At the r²SCAN level, FeIrNbRu (Pmmm) shows a size of the Ir NMR quadrupolar coupling CQ of 311 MHz and a highest NQR transition frequency for Ir of 158 MHz. According to r²SCAN, AuTa2 (I4/mmm) has a size of the Au NMR quadrupolar coupling CQ of 371 MHz and a highest NQR transition frequency for Au of 186 MHz. According to r²SCAN, IrMgZn (Imma) has a size of the Ir NMR quadrupolar coupling CQ of 773 MHz and a highest NQR transition frequency for Ir of 392 MHz. According to r2SCAN+rVV10, BiHgTeI (P3m1) has a size of the Hg NMR quadrupolar coupling CQ of 41.6 MHz and a highest NQR transition frequency for Hg of 20.8 MHz. At the r²SCAN level, IrSi2Zr2 (Immm) shows a size of the Ir NMR quadrupolar coupling CQ of 198 MHz, a highest NQR transition frequency for Ir of 98.9 MHz and a Si-site field-gradient asymmetry parameter of 0.52. According to r2SCAN+U+rVV10, Cl8CsHg2Mn (P-1) has a size of the Hg NMR quadrupolar coupling CQ of 503 MHz, a highest NQR transition frequency for Hg of 253 MHz, a principal component of the electric field gradient at the manganese site of -1.10 ×10²¹ V/m², a Mn-site field-gradient asymmetry parameter of 0.42, a size of the Mn NMR quadrupolar coupling CQ of 8.75 MHz and a highest NQR transition frequency for Mn of 2.54 MHz. According to r²SCAN, Ca2Au6Ga (P-3m1) has a size of the Au NMR quadrupolar coupling CQ of 151 MHz and a highest NQR transition frequency for Au of 78.1 MHz. According to r²SCAN, Au4CaZn2 (I4/mmm) has a size of the Au NMR quadrupolar coupling CQ of 211 MHz and a highest NQR transition frequency for Au of 106 MHz. At the r²SCAN level, Al4IrSr (Pmma) shows a size of the Ir NMR quadrupolar coupling CQ of 155 MHz and a highest NQR transition frequency for Ir of 84.0 MHz. At the r2SCAN+rVV10 level, Te8Ti3V (R-3m) shows a size of the V NMR quadrupolar coupling CQ of 6.08 MHz and a highest NQR transition frequency for V of 1.24 MHz. According to r²SCAN, Ga4MnSc (Pmma) has a size of the Mn NMR quadrupolar coupling CQ of 16.6 MHz and a highest NQR transition frequency for Mn of 4.58 MHz. According to r²SCAN, Pt7CuGe2 (I4/mmm) has a size of the Ge NMR quadrupolar coupling CQ of 2.78 MHz and a highest NQR transition frequency for Ge of 0.464 MHz.